First-principles data

compound  symmetry  theory  result
AlIn₇P₈  #216  GW (G₀W₀@r²SCAN)  quasiparticle residue at the top of the valence band 0.77; quasiparticle residue at the bottom of the conduction band 0.79; theoretical band gap including spin-orbit coupling 1.72 eV
CdCu₂SiS₄  #31  GW (G₀W₀@r²SCAN)  quasiparticle residue at the top of the valence band 0.72; quasiparticle residue at the bottom of the conduction band 0.80
low-temperature Ru₂Ge₃  -  GW (G₀W₀@r²SCAN)  quasiparticle residue at the top of the valence band 0.79; quasiparticle residue at the bottom of the conduction band 0.74
Ba₂LaC₃O₉F  #11  GW (G₀W₀@r²SCAN)  quasiparticle residue at the top of the valence band 0.79; quasiparticle residue at the bottom of the conduction band 0.84
SnAg₂TeSe₂  #36  GW (G₀W₀@HSE06)  quasiparticle residue at the top of the valence band 0.75; quasiparticle residue at the bottom of the conduction band 0.77
Lu3AlO6  R-3  GW (G₀W₀@r²SCAN)  quasiparticle residue at the top of the valence band 0.79; quasiparticle residue at the bottom of the conduction band 0.85
tetragonal PdS  -  GW (G₀W₀@HSE06)  quasiparticle residue at the top of the valence band 0.76; quasiparticle residue at the bottom of the conduction band 0.76
Ga₂Cu₂Se₃S  #5  GW (G₀W₀@r²SCAN)  quasiparticle residue at the top of the valence band 0.71; quasiparticle residue at the bottom of the conduction band 0.78